Simulation summary

Formula, System, Method, Remark, C 1s core-level shift relative to the mean binding energy inside defect-free 4H-SiC [eV]
SiO2 on the polar faces of 4H-SiC, C atom (bonded to 4 Si at 1.78 to 1.87 Å; 2.7 Å from the defect's centre; 1.6 Å into the 4H-SiC from the interface at the Si face (0001) of 4H-SiC) at interstitial H (charge -1; 0.6 Å into the amorphous SiO2 from the interface at the Si face (0001) of 4H-SiC) in a stack, r2SCAN ΔSCF on HSE06 geometries, atoms' shifts narrowly missed their lab check; one small model of the interface, -1.27